Task: estimate the r2SCAN+rVV10 result for a top Al atom (originally bonded to 3 F and 3 O) carrying 2 acac (the surface has 2 F fewer) on fluorinated α-Al2O3(0001), with 10.2 F per nm² (in a rebuilt form of the surface, 1.37 nm² cell) (remark: crowded by its periodic images; the surface has many rebuilt forms, and lower ones may exist).
Answer: outward displacement of the Al atom 0.00 Å